Computed values

We ran rev-vdW-DF2 on an ordered monolayer of the carboxylic acid C12H24O2 (R-COOH → RCOO* + ½ H2, R = undecyl) on bare W(110) surface (areal density 4.72 nm⁻², 1-molecule supercell) (remark: a carboxylate has bent over, and binds through its carbon too) and found that its mean number of bonds to the surface is 6 per molecule and its mean bond length from the molecule's C to the surface's W is 2.46 Å. When sulfur replacing oxygen adjacent to an oxygen vacancy defect in baddeleyite-type hafnia (charge -2, on the O site with 3 Hf at 2.04 to 2.14 Å, atom: S with 4 Hf at 2.39 to 2.50 Å and 6 O at 2.54 to 3.04 Å, part of the defect) is calculated with r2SCAN ΔSCF (remark: such values missed their lab check, which had only other elements), the core-level S 2p binding-energy shift (relative to S on O's site at charge 0) is -0.33 eV, the initial-state part of the S 2p shift (relative to S on O's site at charge 0) is -0.13 eV and the final-state (screening) part of the S 2p shift (relative to S on O's site at charge 0) is -0.20 eV. We ran HSE06 on r2SCAN geometries on an O atom (bonded to 4 In at 2.06 to 2.35 Å) in In2O3 (amorphous) (defect-free, melt-quenched sample 6) (remark: such values missed their lab check; a learned potential made the glass) and found that its quadrupole coupling C_Q of ¹⁷O is 2.35 MHz. We ran PBE0-D3(BJ) on r2SCAN+rVV10 geometries on the reaction As-Se + HCl → As-Cl + H-Se of one molecule with one As-Se bond in amorphous phase of As2Se3 (mean of representative bonds, n = 3) (remark: barely checked against measurements; a learned potential made the glass; probably about 0.2 eV too low, to judge by coupled cluster on molecules; many such bonds gave no path; at some sites it includes a lasting rearrangement of the glass; at some sites a higher saddle may lie on the way) and found that its transition-state energy (relative to the free gas and the empty glass) is 1.05 eV. When the recoil ejection of F from the surface of initially clean asymmetric-dimer Ge(100)-p(2×2) with F added to a coverage of 7.8 × 10¹⁴ atoms/cm² (outermost F atom with 1 F-Ge bond to the surface, recoil along the outward surface normal, 1.28 nm² cell, 0 K) is calculated with HSE06 on r2SCAN geometries (remark: the same calculation in r2SCAN missed its lab check on differences between elements' cohesive energies), the frozen-atom removal energy (to take neutral F far away with every atom frozen) is 4.78 eV. We ran r2SCAN with half a core hole on an O atom (neighbours Ga at 1.97 Å (which has 4 O), Ga at 1.99 Å (4 O), Zn at 2.11 Å (4 O), In at 2.30 Å (6 O); 2.21 Å from the defect) at an O vacancy (charge +2; the missing O was bonded to 1 In, 1 Ga and 1 Zn; nearest metals Ga at 2.1 Å, Zn at 2.1 Å, In at 2.3 Å, In at 3.7 Å and In at 3.8 Å) in amorphous In-Ga-Zn oxide (In:Ga:Zn = 2:1:1) (1 eV broadening, energy scale calibrated to ZnO's measured peak) (remark: not checked against measurements; a learned potential made the glass) and found that its peak cross-section of the O K-edge absorption (1st of 3 peaks) is 1.68 Mb, its peak cross-section of the O K-edge absorption (2nd of 3 peaks) is 0.74 Mb and its peak cross-section of the O K-edge absorption (3rd of 3 peaks) is 0.61 Mb. We ran HISS on N on O's site in α-Al2O3 (R-3c) (net spin 0 μB at charge +3 and 1 μB at charge +2) (remark: it has rearranged away from the named sites; a lower electronic state was found; such values missed their lab check) and found that its emission width at 0 K (electron capture at charge +3) is 1.13 eV. We ran RPBE//rev-vdW-DF2 on MoBr4(ads) on H-precovered Mo(110) with an H areal density of 10.7 × 10^14 cm⁻² (cell cross-section 1.12 nm^2) (remark: the same calculation in rev-vdW-DF2 missed its lab check on clean surfaces; it may split as it lands; an adsorbed state may be short-lived) and found that its change in adsorption energy from the clean surface (positive if weaker) is 1.35 eV. When an extra C atom in amorphous Ta75Si25 (mean over cells, without zero-point energy) is calculated with PBEsol on rescaled r2SCAN geometries (remark: not checked against measurements; for H in metallic glasses such barriers are mostly above the measured ones; a learned potential made the glass), the activation energy of permeation (per atom, from diamond) is 0.86 eV. When the band of the C-H stretch of CH3 bonded to Ru and Si (the 3rd highest in wavenumber of 3 such; one mode per cell) at the reacting site before the step Cl* + SiMe3* → SiMe3Cl (earlier: SiMe3Cl dissociates at its bond to Cl) on clean Ru(0001) surface (supercell cross-section 1.0 nm²) is calculated with GGA-PBEsol (remark: not checked against measurements), the infrared intensity (per cell, field normal to the surface) is 0.1 km/mol. When Hf on Zr's site next to Y on Zr's site in monoclinic ZrO2 (P21/c) (charge +1, spin 1, about C1 symmetry, nucleus: O with 3 Zr at 2.09 to 2.40 Å and 1 O at 2.26 Å, 2.68 Å from the atom with the most spin) is calculated with r2SCAN on HSE06 geometries (remark: in a test radical the isotropic part was over 25% off the all-electron value), the isotropic ¹⁷O hyperfine coupling a is -44.9 MHz and the axial ¹⁷O hyperfine coupling b (A∥ = a + 2b) is -31.7 MHz. When S in-diffusion at Si-terminated PtSi(011) (lattice parameters b < a < c, 1.3 S atoms per nm², most stable surface site → most stable site 0–2.37 Å deep) is calculated with r2SCAN+rVV10 + harmonic transition-state theory on rescaled rev-vdW-DF2 geometries and vibrations (remark: not checked against measurements; the saddle leads to a state with a displaced host atom), the log10 of the rate constant in s⁻¹ (200 °C) is -35.1, the log10 of the rate constant in s⁻¹ (300 °C) is -26.9 and the log10 of the rate constant in s⁻¹ (400 °C) is -21.1. We ran ωB97M-V/SMD//B3LYP-D4 on the aqueous cleavage of the Si-O bond of Si(CH3)(OH)2-OH (a cluster model of a low-k organosilicate) by OH⁻ (3 additional explicit water molecules, 1 M etchant, associative mechanism) (remark: this method missed its lab check; the change with temperature is unreliable) and found that its Gibbs energy barrier at 80 °C (largest rise from the reactants or any minimum reached first) is 59.9 kJ/mol and its log10 of the Eyring rate per bond in s⁻¹ (80 °C, 1 mol/L of etchant) is 4.0. We ran r2SCAN+rVV10 + harmonic transition-state theory on rescaled r2SCAN geometries and vibrations on S migration by the interstitial mechanism in TiAl3 (I4/mmm) (in the fastest direction, within the (001) plane, under 1 bar each of H2S and H2, as if the solution stayed dilute and no compound formed) (remark: not checked against measurements; one saddle of the network is mostly a move of host atoms, with an assumed prefactor) and found that its log10 of the permeability in atoms/(m s) (100 °C) is -16.7, its log10 of the permeability in atoms/(m s) (400 °C) is -0.6 and its log10 of the permeability in atoms/(m s) (800 °C) is 7.0. We ran ωB97M-V/SMD//B3LYP-D4 on the aqueous cleavage of the Ga-O bond of Ga(OH)2(H2O)-OIn(OH)2(H2O) (a cluster model of an oxide of In, Ga, Zn or Sn, such as IGZO or ITO) by HF2⁻ (3 further explicit waters, etchant at 1 mol/L, a path on which the metal first binds the new group) (remark: this method missed its lab check; includes the metal's uptake of water; the metal may hold too few waters; forms with a further bridge, which can be much lower, were left out) and found that its electronic energy of the first intermediate relative to the separated reactants (with the bond whole and a new group other than water on the metal) is -147.2 kJ/mol, its electronic energy of the second transition state relative to the separated reactants (Ga-F forms) is -132.4 kJ/mol, its electronic energy of the second intermediate relative to the separated reactants (with the bond whole and a new group other than water on the metal) is -153.4 kJ/mol and its electronic energy of the product complex relative to the separated reactants is -129.4 kJ/mol. When Ga_Hf defect near the interface between amorphous HfO2 and the amorphous InGaZn4O7 beneath it (6.0 Å into the amorphous HfO2 from interface 2, at a site bonded to 6 O, Fermi level at the VBM of amorphous InGaZn4O7, against α-Ga and hcp Hf) is calculated with r²SCAN (remark: one site in one model; a charge may be bound only by the small cell; not checked against measurements), the formation energy (charge 0) is 7.06 eV.